ωB97X-D3(BJ) gives gaseous Te(OH)(OtBu) (name: (tert-butoxo)(hydroxo)tellurium) a shortest distance from the central tellurium atom to a ligand oxygen atom of 1.932 angstrom, a maximum centre-to-ligand Te–O distance of 1.950 angstrom and an angle O-Te-O of 98 °.